MACE-MPA-0 (machine-learned potential) run on Hg₂SiTe₄ (I4̄2m, No. 121) finished: B0 = 16 GPa
MACE-MPA-0 (machine-learned potential) run on MnAg₂Sr₂O₂Se₂ (I4/mmm, No. 139) finished: B0 = 57 GPa
PET-OMat-S (machine-learned potential) run on BaAuP (I-4m2) finished: B0 = 51 GPa
PBEsol run on CuCo₄Ti₃ (R3̄m, No. 166) finished: B0 = 205 GPa
PBEsol run on Rh7Zn (Fm-3m) finished: B0 = 271 GPa
rVV10 run on NiCl₂ (P2₁/c, No. 14) (remark: doubtful: it relaxed to a cell whose proportions differ from the given one's by over 8%) finished: B0 = 27 GPa [expt.: NiCl2 (R-3m): bulk modulus 25.3 GPa]
SevenNet-0 (machine-learned potential) run on PtFe₇ (I4/mmm, No. 139) finished: B0 = 205 GPa
MACE-MPA-0 (machine-learned potential) run on In₂ZnGeO₆ (P6̄m2, No. 187) finished: B0 = 114 GPa
PBEsol run on AuCrZr₂ (P4/mmm, No. 123), using the Zr₂MoAu cell parameters finished: B0 = 122 GPa
SevenNet-0 (machine-learned potential) run on Mn3Se4 (Fd-3m) (remark: not the ground state) finished: B0 = 50 GPa
MACE-MPA-0 (machine-learned potential) run on HfLiNO (Pmmn, No. 59) (remark: doubtful: the cell is unstable against strain in DFT) finished: B0 = 149 GPa
HSE06 run on half-Heusler IrNbGe (F4̄3m, No. 216) finished: B0 = 215 GPa
PET-OMat-S (machine-learned potential) run on PtCo4Ni3 (P3m1) finished: B0 = 203 GPa
EAM (force field) run on Cu₃Zr₅ (P4/mmm, No. 123) finished: B0 = 97 GPa
PET-OMat-S (machine-learned potential) run on NiCr₈ (I4/mmm, No. 139) finished: B0 = 210 GPa
r²SCAN run on NiCoRuV (Pmmm, No. 47), using the VRuCoPt cell parameters (remark: doubtful) finished: B0 = 147 GPa
PBEsol run on Ru₉O₁₀ (P1̄, No. 2) finished: B0 = 203 GPa
PET-OMat-S (machine-learned potential) run on NiRuMoNb (F4̄3m, No. 216) finished: B0 = 211 GPa
MACE-MPA-0 (machine-learned potential) run on V₂Zr₃C₃N₂ (I4/mmm, No. 139) finished: B0 = 209 GPa
HISS run on LuGe (Cmcm, No. 63) finished: B0 = 91 GPa
r²SCAN run on Ta₂Mg₂O₇ (Fd3̄m, No. 227) finished: B0 = 153 GPa
HSE06 run on Cs2ScCl5 (P4/mmm) finished: B0 = 11 GPa
SevenNet-0 (machine-learned potential) run on ordered Ba₀.₅Sr₀.₅Sn₂ (P2/m, No. 10) finished: B0 = 27 GPa
PBEsol run on Sc₂TeN (P4/mmm, No. 123) finished: B0 = 100 GPa